Computed values

1. Ca, film with its surfaces parallel to the (0001) planes, ca. 13 Å thick: DFT-HSE06 density of states within about 0.2 eV of the Fermi level 0.987 states/eV per atom
2. Ga6AsSb5 [R3], Al substituting for Ga (site 4 of 4), 1 in 12: DFT-r2SCAN substitution energy 0.0 eV